Simulation summary

We ran RPBE on Co/Cu(111) (single adatom, 1.5% biaxial tensile strain) (remark: not checked against measurements) and found that its E_a for hopping along the fast-diffusion direction is 0.047 eV.
When an O atom (bonded to 1 In and 2 Ga; to 2 In and 2 Ga without the defect; 1.64 Å from the defect) at interstitial H (charge -1; as a hydroxyl; nearest metals Zn at 2.4 Å, Ga at 2.5 Å, In at 2.5 Å, In at 3.0 Å and Ga at 3.2 Å) in amorphous In-Ga-Zn oxide (In:Ga:Zn = 2:2:1) is calculated with LAK on r²SCAN geometries (remark: such values missed their lab check; a learned potential made the glass; it may ionize in a larger cell; metals trap two of the electrons, and in HSE06 such forms are almost never as stable as charge +1; the sign means little, as η is near 1), the C_Q(¹⁷O) is 3.67 MHz.
We ran r²SCAN+rVV10 on a full inhibitor layer of pyridine (bound by pyridine → C5H4N* + ½ H2) on bare W(110) surface (1.48 nm² cell, 4.7 molecules per nm²) and found that its mean d_N-W at the adsorbate-surface interface is 2.21 Å, its mean d_C-W at the adsorbate-surface interface is 2.31 Å, its mean net Bader charge of the largest adsorbed fragment per molecule is -0.88 e and its inhibitor-induced change in the dipole moment of the cell, relative to the uninhibited surface, positive if its positive end points away from the surface is 1.81 e Å.
We ran PBE0-D3(BJ)//ωB97X-D3(BJ) on the gas-phase dissociative electron attachment e⁻ + TiF2(NMe2) → TiF2⁻ + NMe2 (remark: not checked against measurements) and found that its thermochemical threshold at 0 K is 2.74 eV.